Task: estimate the TASK result for the B_C defect near the polar-face SiO$_{2}$/4H-SiC interface (3.8 Å into the 4H-SiC from interface 1, the Si face, (0001), of 4H-SiC against SiO2) (remark: one site in one model; shallow levels aren't counted).
Answer: equilibrium charge state for E$_{F}$ = E$_{VBM}$ of 4H-SiC 0.00 e and most stable charge state when E$_{F}$ lies at the CBM of 4H-SiC -1 e